Task: estimate the r2SCAN result for Al<sub>5</sub>Mn<sub>8</sub>Li<sub>3</sub> in Pm-3m.
Answer: largest atomic moment 3.66 μB, magnetisation 0.00 T, size of the spin polarisation at Fermi level 0.00 % and lead of parallel spins over the best other order -9 meV per magnetic atom

Task: estimate the r2SCAN result for CaPt3P2F2 in C2/m.
Answer: volume 17.2 Å³/atom

Task: estimate the the relaxation of a second structure type (r2SCAN) result for rock-salt MgPo.
Answer: theoretical change of the functional's gap to the zinc-blende form 1.27 eV and change of volume to the zinc-blende form 27.8 %

Q: What does r2SCAN+U give for Mn<sub>3</sub>O<sub>4</sub>H<sub>2</sub> in I2<sub>1</sub>3?
A: The gain of the lowest order found, collinear or not, over the try's own is 8.3 meV per magnetic atom, the gain of a non-collinear order with the crystal held is 9.5 meV per magnetic atom, the angle between the nearest spins that lie on no one line is 120 °, the gain of a non-collinear order over the lowest collinear one is 8.3 meV per magnetic atom, the gain of a non-coplanar order over the lowest flat or collinear one is 0.0 meV per magnetic atom and the lead of the lowest order, collinear or not, over parallel spins is 87 meV per magnetic atom.

Task: estimate the r2SCAN result for Hf<sub>2</sub>GaO<sub>4</sub> in Imm2.
Answer: formation energy -3.17 eV/atom

Task: estimate the r2SCAN result for a (010) slab of VYO<sub>4</sub> in P2<sub>1</sub>/c.
Answer: surface energy 0.56 J/m2

Q: What does r2SCAN give for MoCu<sub>2</sub>O<sub>3</sub> in P2<sub>1</sub>/m (non-spin-polarized)?
A: The formation energy is -1.32 eV/atom.

Task: estimate the r2SCAN+U result for WNbO<sub>4</sub> in I4<sub>1</sub>md.
Answer: density 7.85 g/cm³ and energy above competing phases 53 meV/atom

Q: What does r2SCAN+rVV10 give for VCr2CoAs3 in C2/m?
A: The density is 6.87 g/cm³, the cohesive energy is 4.14 eV/atom and the states at Fermi level is 0.399 per eV per atom.

Q: What does r2SCAN give for TaZrN<sub>3</sub> in Ibca?
A: The density is 8.48 g/cm³, the energy above competing phases is -16 meV/atom and the cohesive energy is 7.14 eV/atom.

Task: estimate the r2SCAN result for Mn<sub>21</sub>W<sub>2</sub>B<sub>6</sub> in I4mm.
Answer: volume 10.9 Å³/atom

Q: What does r2SCAN give for MgTa2O4 in Pnnm?
A: The density is 9.63 g/cm³, the energy above competing phases is 48 meV/atom and the cohesive energy is 6.86 eV/atom.

Q: What does r2SCAN give for IrOs<sub>4</sub>WSc<sub>2</sub>B<sub>2</sub> in P4/mbm?
A: The shear modulus is 150 GPa and the Young's modulus is 384 GPa.

Task: estimate the r2SCAN+U result for MoTiCrAuO<sub>6</sub> in P2<sub>1</sub>/c.
Answer: density 6.75 g/cm³, energy above competing phases 71 meV/atom and states at Fermi level 0.05 per eV per atom

Q: What does r2SCAN give for In<sub>2</sub>Sc<sub>4</sub>O<sub>9</sub> in P-3c1?
A: The density is 5.08 g/cm³, the energy above competing phases is 45 meV/atom and the cohesive energy is 6.24 eV/atom.

Q: What does r2SCAN give for IrRh<sub>4</sub>Zr in P4/mmm?
A: The bulk modulus is 255 GPa.

Task: estimate the r2SCAN+U result for Mn2Cr3O10 in P42/mnm.
Answer: density 5.03 g/cm³ and states at Fermi level 0.042 per eV per atom

Q: What does r2SCAN give for Ni<sub>2</sub>BaN<sub>2</sub> in I4/mcm?
A: The shear modulus is 37 GPa and the Young's modulus is 99 GPa.

Task: estimate the r2SCAN result for Cr<sub>2</sub>V<sub>2</sub>C<sub>3</sub> in R-3m.
Answer: bulk modulus 222 GPa

Q: What does r2SCAN+rVV10 give for V2OS3 in P21/m?
A: The density is 3.52 g/cm³, the energy above competing phases is 95 meV/atom, the cohesive energy is 5.04 eV/atom and the states at Fermi level is 0.16 per eV per atom.

Q: What does r2SCAN give for alpha-BeSO<sub>4</sub>?
A: The bulk modulus is 36 GPa.

Q: What does r2SCAN give for Zn<sub>3</sub>Mn<sub>2</sub>V<sub>5</sub> in P4/mmm?
A: The formation energy is -0.04 eV/atom.

Q: What does r2SCAN give for ScF3 in Pnna?
A: The magnetic moment is 0.00 μB/atom.

Q: What does r2SCAN give for CaBr<sub>2</sub>O<sub>6</sub> in P-3?
A: The density is 3.40 g/cm³, the energy above competing phases is 113 meV/atom and the cohesive energy is 3.10 eV/atom.

Q: What does r2SCAN give for Fe4Rh3Pd in Im-3m?
A: The magnetic moment is 2.06 μB/atom.

Task: estimate the r2SCAN+DMFT at 600 K, paramagnetic result for TaMnN in P4/nmm (double counting: following, bands: r2scan, kelvin: 600).
Answer: paramagnet's gap by DMFT 0.0 eV, lasting local moment by DMFT 0.89 μB and instantaneous local moment by DMFT 2.01 μB

Task: estimate the r2SCAN+U result for CoSrO<sub>2</sub>F in P2<sub>1</sub>/m.
Answer: formation energy -2.49 eV/atom

Q: What does r2SCAN give for CoKCsH<sub>3</sub> in P3m1?
A: The largest atomic moment is 1.77 μB, the magnetisation is 0.09 T and the size of the spin polarisation at Fermi level is 33 %.

Q: What does r2SCAN give for In<sub>2</sub>Zn<sub>3</sub>O<sub>4</sub> in R-3m?
A: The density is 6.35 g/cm³, the energy above competing phases is 20 meV/atom, the cohesive energy is 3.70 eV/atom and the states at Fermi level is 0.08 per eV per atom.

Q: What does r2SCAN give for Co<sub>2</sub>BeO<sub>4</sub> in Fd-3m?
A: The formation energy is -1.79 eV/atom.

Q: What does r2SCAN give for Hf<sub>3</sub>O<sub>4</sub>H<sub>4</sub> in P2<sub>1</sub>/m?
A: The bulk modulus is 201 GPa.

Task: estimate the r2SCAN result for Zn3InN3 in P2.
Answer: formation energy 0.05 eV/atom